First-principles data

Compound	Symmetry	Method	Calculated band gap [eV]
Ba2CuO5C	I-42m, #121	DFT-r2SCAN	0.2
PaCeBa2O6	C2/m, #12	DFT-HSE06	2.9